Computed values

Within SevenNet-l3i5 (machine-learned potential), a neutral rhodium antisite on the zirconium site (RhZr) in AsRhZr (P31m, trigonal) (27-atom supercell, referenced to the pure elements) is found to have a formation energy E_f of 1.52 eV.